First-principles data

compound  case  method  lowest Wiberg bond order from Ga to the ligand's carbonyl O  highest Wiberg bond order from Ga to the ligand's carbonyl O  smallest Wiberg bond order among the Ga–OH2 bonds  highest WBI among the Ga–H2O bonds
aqueous [Ga(C5H7O2)(H2O)4]²⁺  octahedral, singlet, ligand bound by 2 carbonyl O; ligand, in any protonation state: acetylacetonate  ωB97M-V/SMD//B3LYP-D4 with no outer waters  0.48  0.49  0.37  0.38